Simulation summary

[PBEsol] CoFe2Pd8 (C2/m): volume = 14 Å³/atom